DFT results

HSE06 gives VW (space group No. 221) a formation energy from the elements of -0.10 eV atom⁻¹.

GGA-PBEsol gives ordered In0.2Ga0.6Al0.2P (space group No. 44) an incompressibility of 81 GPa.

r2SCAN+rVV10 predicts that MgCdSi2Sb3As (space group P1) (remark: doubtful: it includes the strain energy of another functional's geometry) has an excess enthalpy over a mechanical mixture of I-4 MgCdSi2As4 and I-4 MgCdSi2Sb4 of 11.84 meV per atom.

r²SCAN predicts that In4Sn (space group C2/m) (+0.75% biaxial strain in the (001) plane) has a density of states N(E) averaged over approximately E_F ± 0.2 eV of 0.429 states/eV per atom, a strain energy per atom of 0.759 meV per atom and a mean in-plane normal stress in the tension-positive convention of 0.611 GPa.